fluorine-covered α-cristobalite SiO2(101) at 4.9 F atoms/nm², etch step (*O)3SiF + CHF3(g) → (*O)2SiF2 + *OCHF2 (CHF3 breaking the Si-O back bond), cell area 1.63 nm² by HSE06-D3(BJ)//r2SCAN+rVV10 (remark: r2SCAN+rVV10 missed its lab check on barriers) => activation barrier (from the adsorbed state) 3.05 eV, transition-state energy (relative to the separated reactants) 2.88 eV, reverse barrier 2.25 eV, overall barrier (largest rise from any state to a later one) 3.05 eV
otherwise Cl-covered Si(001)-2×1, reaction B2H6(g) → BH3* + BH3(g) (dissociative adsorption) at the two atoms of one dimer (bare Si and bare Si), 2.36 nm² cell by rev-vdW-DF2//r2SCAN+rVV10 (remark: r2SCAN+rVV10 missed its lab check on barriers; the saddle covers only part of the step) => activation barrier (from the adsorbed state) 0.28 eV, transition-state energy (relative to the separated reactants) -0.18 eV, overall barrier (largest rise from any state to a later one, desorption included) 0.45 eV